r²SCAN predicts that the (001) surface of ordered Hf0.5Zr0.5N (Pmmn) (5.5 Å thick film) has a density of states N(E) averaged over approximately E_F ± 0.2 eV of 0.321 states/eV per atom.